DFT results

With DFT (r2SCAN), we obtain for a neutral Si vacancy in Fe3Si [P4/mmm] (32-atom cell, Fe-rich) (remark: doubtful: it includes the strain energy of another functional's geometry) an E_f of 1.7 eV.
With HISS, we obtain for a substitutional gadolinium atom in Rh (1 in every 27 substituted) (remark: doubtful: the cell isn't fully relaxed) an electronic density of states near the Fermi level (within about 0.4 eV) of 0.526 states/eV per atom, an electron spin polarization in an energy window around EF of -23.69 %, a net magnetic moment of the simulation cell (spin only) of 0.829 Bohr magnetons and a maximum local spin moment of 7.127 Bohr magnetons.
Calculations on monoclinic VIr2Te4Se2 [Cm] with DFT (r2SCAN) (remark: doubtful: a missing or small moment may come from starting with too little spin, or none) yield a mixing enthalpy with respect to C2/m VIr2Te6 and C2/m VIr2Se6 of 18.11 meV atom⁻¹.
Calculations on trigonal InGeTe3 [P-31m] with SCAN+rVV10 yield a cell volume per atom of 32 Å³ per atom.
With r2SCAN+rVV10, we obtain for palladium on the nickel site (4-fold site) in orthorhombic Ca2CoNi3As4 [C222] (1 in every 9 substituted) an electronic density of states near the Fermi level (within about 0.4 eV) of 0.463 states/eV per atom, an electron spin polarization in an energy window around EF of -9.23 %, a net magnetic moment of the simulation cell (spin only) of 5.416 Bohr magnetons and a maximum local spin moment of 1.579 Bohr magnetons.
Calculations on orthorhombic V3W3Mo2 [Immm] with r2SCAN+rVV10+SOC yield a cell volume per atom of 15 Å³ per atom.
Calculations on the (110) face of tetragonal Au8Ag [I4/mmm] (18.3 Å thick) with DFT (r2SCAN) yield a γ_surf of 1.0 J/m².
With DFT (PBEsol), we obtain for the (010) surface of VCr2 [Cmcm] (12.2 Å film) an electronic density of states near the Fermi level (within about 0.2 eV) of 0.804 states/eV per atom.